the aqueous equilibrium [Zr(OH)2(H2O)6]²⁺ + C2H8O7P2 ⇌ [Zr(C2H6O7P2)(H2O)6]²⁺ + 2 H2O, ligand, in any protonation state: 1-hydroxyethane-1,1-diphosphonate; r2SCAN-D4/SMD//B3LYP-D4 with no outer waters (remark: not checked against measurements, and ωB97M-V/SMD's mean absolute error on binding constants is 8.1 log units); log10(Keq) at T = 25 °C 14.6
exchange equilibrium [MoO₃F₂(H₂O)]^2- + HF <=> [MoO₂F₃(OH)]^2- + H₂O in aqueous medium; r2SCAN-D4/SMD//B3LYP-D4 with no outer waters (remark: not checked against measurements, and ωB97M-V/SMD's mean absolute error on binding constants is 8.1 log units); log10(Keq) at T = 25 °C 7.5
reaction [WO₂F₃(H₂O)]⁻ + HF ⇌ [WOF₄(OH)]⁻ + H₂O in aqueous solution; ωB97M-V/C-PCM//B3LYP-D4 with no outer waters (remark: not checked against measurements, and ωB97M-V/SMD's mean absolute error on binding constants is 8.1 log units); log10(Keq) at T = 25 °C 3.7
reaction [CrOF₄(OH)]⁻ + HF ⇌ [CrOF₅]⁻ + H₂O in aqueous solution; ωB97M-V/C-PCM//B3LYP-D4 with no outer waters (remark: not checked against measurements, and ωB97M-V/SMD's mean absolute error on binding constants is 8.1 log units); log10(Keq) at T = 25 °C -3.4
the aqueous equilibrium [VOF3(H2O)2] + HF ⇌ [VOF3(HF)(H2O)] + H2O; r2SCAN-D4/SMD//B3LYP-D4 with no outer waters (remark: not checked against measurements, and ωB97M-V/SMD's mean absolute error on binding constants is 8.1 log units); log10(Keq) at T = 25 °C -3.0
aqueous equilibrium [NbF5(OH)]⁻ + HF ⇌ [NbF6(H2O)]⁻; ωB97M-V/SMD//B3LYP-D4 with 12 explicit outer waters (remark: not checked against measurements, and ωB97M-V/SMD's mean absolute error on binding constants is 1.8 log units); log10(Keq) at T = 25 °C 0.7; standard molar Gibbs energy of reaction at 25 °C -4.3 kJ mol⁻¹
complex formation in water (C₆H₆O + [MoO₄]²⁻ → [MoO₃(C₆H₅O)(OH)]²⁻), ligand, in any protonation state: phenolate; LC-ωPBE-D3(BJ)/SMD//B3LYP-D4 with no outer waters (remark: not checked against measurements, and ωB97M-V/SMD's mean absolute error on binding constants is 8.1 log units); log10(Keq) at T = 25 °C -10.7
aqueous equilibrium [Hf(OH)2(H2O)6]²⁺ + NO3⁻ + H⁺ ⇌ [Hf(NO3)(OH)(H2O)5]²⁺ + 2 H2O, ligand, in any protonation state: nitrate; ωB97M-V/SMD//B3LYP-D4 with no outer waters and a literature proton hydration energy (remark: not checked against measurements, and ωB97M-V/SMD's mean absolute error on binding constants is 8.1 log units); log10(Keq) at T = 25 °C 1.2; standard molar Gibbs energy of reaction at 25 °C -6.7 kJ mol⁻¹